Simulation summary

| crystal | symmetry | case | theory | remark | result |
|---|---|---|---|---|---|
| trigonal TlMnAsI6(11-20) surface | P312 | 3.7 Å thick film | r2SCAN | - | electron affinity 4.30 eV |
| D03-ordered Fe3Al | - | Ge-on-Al substitution, 1-in-8 replacement | r2SCAN | - | density of states within about 0.4 eV of the Fermi level 0.768 states/eV per atom; spin polarisation near the Fermi level -54.69 %; largest spin moment on one atom 2.653 μB |
| monoclinic Ag2N2C2SO | Pm | - | rev-vdW-DF2 | - | bulk modulus 15 GPa |
| NbRh | P21/m | (010) surface, 9.1 Å film | GAM | - | density of states within about 0.2 eV of the Fermi level 1.163 states/eV per atom |
| Ta5Mo2 | - | (0001)-cut slab, t_film ≈ 13 Å, surface ∥ parent {111}_cubic | PBEsol | - | work function 3.77 eV |
| monoclinic Ge7Si4C | Cm | neutral H interstitial, 36 atoms per supercell | r2SCAN | - | largest shift of a host atom 0.541 Å |
| tetragonal FeRh2Co | I-4m2 | neutral Co vacancy defect, 32 atoms per supercell | r2SCAN | doubtful | net spin moment of the cell 52.95 μB |
| ZrNiAuAl | P-6m2 | Li substituting for Ni, 1 in 8 | MACE-MPA-0 (machine-learned potential) | - | substitution energy 0.79 eV |
| tetragonal Cs2PbCl2Br2 | I4/mmm | - | PBEsol | - | mean electron effective mass 0.31 m_e |
| Sc2IrPt | P4/mmm | - | HISS | - | mean Fermi velocity 9.056 10⁵ m/s |
| ilmenite-type LiNbO3 | - | Sc-on-Nb substitution, 1-in-8 replacement | r2SCAN | - | lattice constant a 5.226 Å; lattice constant c 14.21 Å; mean distance from the doped site to its 6 nearest neighbours 2.093 Å; change in volume per atom 0.547 % |
| rhombohedral Tl2MnSnCl6 | R-3 | - | HSE06 | not the ground state | calculated band gap 2.83 eV |
| tetragonal TaIr4Al5 | P4/mmm | - | LDA | doubtful: it includes the strain energy of another functional's geometry | formation energy -0.82 eV/atom |
| cubic Laves phase YbRh2 | - | neutral Yb vacancy defect, 24 atoms per supercell | HSEsol | - | density of states within about 0.4 eV of the Fermi level 0.890 states/eV per atom; spin polarisation near the Fermi level -1.77 %; largest spin moment on one atom 0.978 μB |
| orthorhombic ordered PtGe0.5Sn0.5(100) surface | Pmmn | 11.9 Å thick film | BLYP | - | work function 4.30 eV |
| orthorhombic PdPtF8 | Imm2 | - | SevenNet-0 (machine-learned potential) | - | volume 13.9 Å³/atom |